First-principles data

| formula | system | functional | remark | infrared intensity (per cell, field normal to the surface) [km/mol] |
|---|---|---|---|---|
| α-cristobalite SiO2(101) slab bearing 4.9 single silanols (≡Si-OH) per square nanometer of surface | band of the O-H stretch of hydrogen-bonded OH bonded to Hf and Si (one mode per cell) at the reacting site before the step O-HfBr3* + H → O-HfBr2* + HBr (earlier: HfBr4 binds at O-H and loses Br as HBr), cell area 1.6 nm² | PBEsol | not checked against measurements | 2.1 |